DFT results

formula  symmetry  theory  result
CaIn4SnSe8  R3m  r2SCAN+rVV10  Vzz(Ca) -1.16 ×10²¹ V/m²; electric field gradient asymmetry η at the calcium nucleus 0.00; modulus of the calcium nuclear quadrupole coupling e²Qq/h 1.15 MHz; highest Ca NQR frequency 0.246 MHz; Vzz(Sn) -3.19 ×10²¹ V/m²; electric field gradient asymmetry η at the tin nucleus 0.00
BaNiTeO6  P312  r2SCAN+U  C11 213 GPa; C12 89.0 GPa; C13 59.3 GPa; C33 141 GPa; C44 38.5 GPa; C15 -17.2 GPa
Cs2Pt3PaO12  R-3m  DFT (r2SCAN)  magnitude of the spin contribution to the platinum magnetic moment in the presence of SOC 0.24 μB; spin contribution to the total magnetic moment with SOC 2.61 μB per formula unit
PbInBrF2  P21/m  r2SCAN+rVV10 shifted to the HSE06 gap  refractive index in the long-wavelength limit 2.10; electronic contribution to the dielectric constant 4.41; refractive index n (λ = 589 nm) 2.21; zero-frequency electronic birefringence Δn(0) 0.045; refractive-index anisotropy at 589 nm 0.060; V-number 12
KCrSe2  R-3m  DFT (r2SCAN)  ⟨q_Bader⟩(K) 0.78 e; ⟨q_Bader⟩(Cr) 1.29 e; ⟨q_Bader⟩(Se) -1.04 e
Na2PdIBr6  P1  r2SCAN+rVV10  V/N 30.8 Å^3/atom
La2Ag4Zn3Al  P-4m2  DFT (r2SCAN)  spectral reflectance R(λ) at 450 nm 61 %; spectral reflectance R(λ) at 550 nm 65 %; spectral reflectance R(λ) at 633 nm 66 %; spectral reflectance R(λ) at 650 nm 66 %
Y4GeAsTe2  P2/m  r2SCAN+rVV10  calculated Eg 0.00 eV
C11H18O3S2  P21  r2SCAN+SOC  valence-band spin splitting 2 meV; CB spin splitting 0.00 meV
MgTa2Ru3  P4/mmm  DFT (r2SCAN)  average interband contribution to Im(ε) in the 800–2500 nm range 27
BiNbNiSe3  P21/m  DFT (r2SCAN)  shortest Ni–Se distance 2.35 angstrom; shortest Nb–Se distance 2.51 angstrom; shortest Bi–Bi bond length 3.05 angstrom
Co2Ni3  R-3m  DFT (r2SCAN)  Co local moment 1.98 μB